compound & space group & case & functional & remark & theoretical band-gap energy [eV] & lab value \\
\hline
tetragonal La$_2$AsN & P4/mmm, #123 & - & WC & - & 0.00 & - \\
monoclinic MgZr$_2$N & C2/m, #12 & - & HSE & doubtful & 0.00 & - \\
CrC & Cmcm & on the lattice of CrB & PBEsol+SOC & - & 0.00 & - \\
CsZn2BO3Cl2 & R32, no. 155 & -1.5% biaxial strain in (0001), no Poisson relaxation & RS-DDH & - & 7.69 & - \\
tetragonal ZnPtAl$_5$ & P4/mmm, #123 & - & HSE & - & 0.00 & - \\
Li3TlI4 & Cmmm & - & HSE & - & 3.35 & - \\
monoclinic Zr$_2$CrMn$_2$Fe & C2/m, #12 & - & r²SCAN & doubtful & 0.00 & - \\
orthorhombic Ga$_3$PAsBi & Imm2, #44 & - & HSE & - & 0.29 & - \\
monoclinic InSbTeSSe & Pm, #6 & - & sX-LDA & - & 0.63 & - \\
monoclinic NaAgO$_2$ & C2/m, #12 & - & DD-RSH-CAM & - & 3.49 & - \\
orthorhombic ordered Cs$_{0.5}$Rb$_{0.5}$Te & Pmc2$_1$, #26 & - & DD-r²SCANH & - & 2.35 & - \\
triclinic Sc$_4$La$_3$BiO$_{12}$ & P1, #1 & ε$_{biax}$ = +2% in the (001) plane, all other strains zero & HSE & - & 4.72 & - \\
MgHg3S4 & P3m1 & - & r²SCAN & - & 0.43 & - \\
monoclinic ordered Sc$_{1.5}$Al$_{1.5}$NO$_3$ & C2/m, #12 & - & EV93 & - & 3.28 & - \\
Ti3W5 & Cmmm & - & HSE & - & 0.00 & - \\
trigonal Ni$_2$Ga$_2$Al & P$\bar{3}$m1, #164 & (0001) in-plane biaxial strain of +1% & HSE12 & - & 0.00 & - \\
monoclinic PbSiC & Cm, #8 & - & HISS+SOC & - & 0.00 & - \\
CdLuNO & Pmma & - & r²SCAN & - & 0.86 & - \\
triclinic Ba$_2$Se$_2$S & P$\bar{1}$, #2 & - & HSE & - & 2.26 & - \\
monoclinic selenium(VI) oxide & P2$_1$/c, #14 & - & HSE06+D3(BJ) & - & 4.83 & - \\
hexagonal germanium carbide & P$\bar{6}$m2, #187 & (0001) in-plane biaxial strain of -1% & HSE & - & 1.20 & - \\
tetragonal ordered In$_{0.75}$Ga$_{0.25}$N & P$\bar{4}$m2, #115 & - & HSE & - & 0.90 & - \\
FeCo3Al2 & P4/mmm & - & PBEsol+DMFT & - & 0.00 & - \\
orthorhombic tridymite (SiO2) & C2221 & -1% uniaxial strain along [001] & PBEsol0 & - & 8.19 & unstrained SiO2 (amorphous, fused silica): band gap = 9.0 eV (298 K) \\